At the r2SCAN level, orthorhombic HgBe₃S₂Se₂ (space group Pmm2) ((001) biaxial strain, ε = -1.6%) shows an E_strain of 3.580 meV/atom and an avg. in-plane stress (+ = tension) of -2.005 GPa. At the r2SCAN level, tetragonal AlBN₂ (space group P4̄m2) ((110) biaxial strain, ε = +1.5%) shows a theoretical smallest valence-to-conduction band gap at the same k-point of 3.627 eV. According to r2SCAN, monoclinic Fe₂Al₃Ga (space group C2) has a mean Al–neighbor distance (10 nearest neighbors) of 2.570 angstrom and a mean Ga–neighbor distance (10 nearest neighbors) of 2.571 angstrom. According to r2SCAN, tetragonal VZn₂Al (space group P4/mmm) has a volume per atom of 13.7 A^3/atom.